DFT results

HSE06 hybrid DFT run on Ca₃SiO [Imma] (remark: doubtful: it includes the strain energy of another functional's geometry) finished: formation energy per atom = -1.51 eV atom⁻¹
rev-vdW-DF2 run on SeO₂ (selenium(IV) oxide) [Pmc2₁], (100) biaxial strain, ε = -0.75% (remark: doubtful: it relaxed to a cell whose proportions differ from the given one's by over 8%) finished: strong-absorption edge at α = 10 × 10⁴ cm⁻¹ = 3.801 eV, spectral reflectance at 589 nm = 16.82 %, n(589 nm) = 2.391, imaginary refractive index (589 nm) = 0.000, n(193 nm) = 1.800, imaginary refractive index (193 nm) = 1.590; vs measured: unstrained SeO2 (P42/mbc): refractive index = 1.76 (at 589 nm)